Calculated properties

Crystal & System & Functional & Remark & Chain tilt with respect to the substrate normal [°] \\
\hline
pristine (001) facet of monoclinic-phase WO$_{3}$ & ordered monolayer of the amine C12H27N (R-NH2 → RNH2*, R = dodecyl), 1.84 molecules per square nanometre, with 1 in the computational cell & rev-vdW-DF2 & this kind of calculation missed its lab check; such tilts were far too large & 70 \\
bare Mo(110) & ordered monolayer of the phosphonic acid C4H11O3P (R-PO(OH)2 → RPO3* + H2, R = butyl), 3.58 molecules per nm², 1 per cell & rev-vdW-DF2 & this kind of calculation missed its lab check; such tilts were far too large & 51 \\
adsorbate-free W(110) surface & ordered monolayer of the carboxylic acid C9H18O2 (R-COOH → RCOO* + ½ H2, R = octyl), 3.54 molecules per square nanometre, with 1 in the computational cell & rev-vdW-DF2 & this kind of calculation missed its lab check; such tilts were far too large; a carboxylate has bent over, and binds through its carbon too & 53 \\
Al$_{2}$O$_{3}$(0001) (α phase, clean surface) & ordered monolayer of the thiol C11H25NS (R-SH → RS* + H*, R = 11-aminoundecyl, H* on a surface anion), 5.11 molecules per square nanometre, with 1 in the computational cell & rev-vdW-DF2 & this kind of calculation missed its lab check; such tilts were far too large & 31 \\
bare Cu(111) & ordered monolayer of the amine C4H11N (R-NH2 → RNH2*, R = butyl), 3.64 molecules per nm², 1 per cell & rev-vdW-DF2 & this kind of calculation missed its lab check; such tilts were far too large & 60 \\
adsorbate-free Ru(0001) surface & ordered monolayer of the alcohol C4H10O (R-OH → RO* + ½ H2, R = butyl), 5.29 molecules per square nanometre, with 1 in the computational cell & rev-vdW-DF2 & this kind of calculation missed its lab check; such tilts were far too large & 32 \\
bare Au(111) & ordered monolayer of the thiol C18H38S (R-SH → RS* + ½ H2, R = octadecyl), 4.58 molecules per nm², 1 per cell & rev-vdW-DF2 & this kind of calculation missed its lab check; without the metal adatoms that real thiolates bind; such tilts were far too large; without the herringbone reconstruction & 38 \\
pristine ($\bar{1}$11) facet of monoclinic-phase HfO$_{2}$ & ordered monolayer of the carboxylic acid C13H23F3O2 (R-COOH → RCOO* + H*, R = 12,12,12-trifluorododecyl, H* on a surface anion), 2.29 molecules per square nanometre, with 1 in the computational cell & rev-vdW-DF2 & this kind of calculation missed its lab check; such tilts were far too large & 66 \\